First-principles data

Within r²SCAN molecular dynamics, the recoil ejection of Hf from the surface of m-HfO2(-111) surface, modified from bare by replacing O with 2 Cl (3.1 nm⁻²) (kick along the outward normal to the Hf atom, which has 5 Hf-O and 1 Hf-Cl bonds to the surface and lies 2.63 Å below the highest atom, 1.31 nm² cell at 0 K, one trajectory after a recoil of 22.56 eV, the departing fragment being the kicked atoms with any ligands that hung on them, less any that have broken away) (remark: may be off, as the trajectory didn't conserve energy well) is found to have a Δz(t = 10.41 fs) of the outgoing fragment of 0.51 Å, a Δz(t = 22.27 fs) of the outgoing fragment of 1.04 Å, a Δz(t = 35.43 fs) of the outgoing fragment of 1.57 Å, a Δz(t = 47.62 fs) of the outgoing fragment of 2.01 Å, a Δz(t = 64.22 fs) of the outgoing fragment of 2.52 Å and a Δz(t = 85.56 fs) of the outgoing fragment of 3.04 Å.
Within r²SCAN molecular dynamics, the recoil ejection of SiI from the surface of hydrogen-terminated silicon (111) surface (one H per topmost atom) after replacing 2.6 hydrogen atoms per square nanometer with iodine (kick along the outward normal to the group SiI as a whole, which has 3 Si-Si bonds to the surface and whose Si lies 2.48 Å below the highest atom, 1.15 nm² cell at 0 K, one trajectory after a recoil of 29.13 eV, the departing fragment being the kicked atoms with any ligands that hung on them, less any that have broken away) is found to have a Δz(t = 65.32 fs) of the outgoing fragment of 3.53 Å.